{"compound": "PbSiO₃", "space_group": "Pm3̄m, #221", "system": "ε_biax = +0.8% in the (111) plane", "method": "WC", "conduction-band effective mass [m_0]": 0.28}
{"compound": "GaAlAsSb", "space_group": "Pmm2, #25", "system": "in the unit cell of GaAlPSb", "method": "PBE", "lowest optical phonon frequency at Γ (imaginary shown as negative) [cm^-1]": 62.49}